Calculated properties

We ran LAK on cadmium monoxide(101) surface (I4/m, No. 87) (10.4 Å thick) and found that its ionization potential is 5.8 eV.
When the (010) surface of MgZn3O4 (Cmcm) (7.8 Å film) is calculated with vdW-DF2, the ionization potential is 5.3 eV.
We ran HSE on AgAsO₃(110) surface (C2/m, No. 12) (4.1 Å thick) and found that its ionization potential is 7.2 eV.
When YScInN₃(010) surface (Pmmn, No. 59) (7.1 Å thick) is calculated with HISS, the ionization potential is 4.5 eV.
We ran r²SCAN on HgZn₄Se₂Te₃(112̄0) surface (R3m, No. 160) (4.2 Å thick) and found that its ionization potential is 5.7 eV.
We ran r²SCAN on a film with its surfaces parallel to the (100) planes of Ba₂MgAsSb (ca. 10 Å thick, in the ordered crystal's own setting) and found that its ionization potential is 3.5 eV.
We ran GGA-PBEsol on Sr₂OsH₆(110) surface (Fm3̄m, No. 225) (5.3 Å thick) and found that its ionization potential is 3.7 eV.
When the (11-20) surface of SrCuBi (P-6m2) (9.1 Å film) is calculated with HSE, the ionization potential is 3.5 eV.
We ran MGGAC on an isolated sheet of TiSnSe₄ (P2/c, No. 13) (number of layers: 2) and found that its ionization potential is 6.5 eV.
When Na₂US₃(010) surface (C2/m, No. 12) (11.9 Å thick) is calculated with GGA-PBEsol, the ionization potential is 3.5 eV.
We ran TASK on GaAl₂AsSb₂(100) surface (I4̄m2, No. 119) (6.4 Å thick) and found that its ionization potential is 5.0 eV.
We ran HSE on AgBiSF₂(100) surface (Cmcm, No. 63) (3.8 Å thick) and found that its ionization potential is 7.0 eV.
We ran LDA on the (11-20) surface of CdHgSSe (P3m1) (8.5 Å film) and found that its ionization potential is 5.9 eV.
We ran GGA-PBEsol on a film with its surfaces parallel to the (010) planes of BiSb₃Te₆ (≈8-Å-thick layer with the outermost Te substituted by S, indices in the ordered crystal's lattice basis) and found that its ionization potential is 4.9 eV.
When Ga₂BN₃(100) surface (Imm2, No. 44) (8.8 Å thick) is calculated with GGA-PBEsol, the ionization potential is 5.4 eV.
When Cs₂VOF₅(100) surface (I4mm, No. 107) (12.4 Å thick) is calculated with AM05, the ionization potential is 7.2 eV.